First-principles data

Formula & Space group & Case & Functional & Density of states within about 0.2 eV of the Fermi level [states/eV per atom] \\
\hline
ZrCoSi & #129 & (100) facet, film 16.7 angstroms in thickness & v2-sregTM & 0.736 \\